Computed values

* ZnInGaO4 (space group R3m), Ga-site Mg (Mg_{Ga}), ordered model, charge -1, no free-carrier scattering, 1e20 defects/cm³, 300 K, relaxation-time approximation: PBEsol (partly with r2SCAN force constants) + T-matrix and Boltzmann transport (remark: the same calculation in r2SCAN missed its lab check on dopants that give free carriers; the defect's scattering is probably a little low; the real, disordered material conducts heat much less well) phonon mean free path (below which 50% of the heat is carried) 160 nm